amorphous SiO2 with 4.1 OH per nm², etch step (*O)3SiF + HF(g) + iPrOH(g) → (*O)2SiF2 + *OH + CH3(CH(CH3)(OH))(g) (HF breaking the Si-O back bond, with iPrOH as the proton's relay), at the Si that starts bonded to F at 1.58, O at 1.60, O at 1.61 and O at 1.63 Å, whose 1.61 Å bond breaks, 1.45 nm² cell
functional: RPBE//r²SCAN+rVV10
remark: not checked against measurements; one patch of a glass that a learned potential made; one site of one small amorphous model; the reference surface relaxed to a lower form; the surface is metastable, as it has a lower form
co-adsorption energy of both molecules before reaction (negative if bound): -0.40 eV